Computed values

- N2RbTa [Pna2_1, orthorhombic]: r2SCAN meta-GGA bulk modulus 54 GPa